Q: What does r²SCAN give for an O atom (neighbours Zn at 1.94 Å (which has 4 O), Zn at 1.97 Å (4 O), Zn at 2.04 Å (4 O), In at 2.08 Å (5 O); 2.96 Å from the defect) at an O vacancy holding one H (charge +1; as H on metal; the missing O was bonded to 3 In; nearest metals In at 2.1 Å, In at 2.1 Å, In at 2.2 Å, Zn at 2.9 Å and Ga at 3.4 Å) in amorphous InGaZnO₄ quenched at 3 K/ps (remark: such values missed their lab check; a learned potential made the glass; the sign means little, as η is near 1)?
A: The oxygen-17 quadrupolar coupling C_Q is -2.43 MHz and the quadrupolar asymmetry is 1.